Computed values

Within AM05, Np4As3P [Im-3m] (remark: doubtful: it includes the strain energy of another functional's geometry) is found to have a ΔH_mix relative to NpAs (Pm-3m) and NpP (Pm-3m) of 13.28 meV per atom.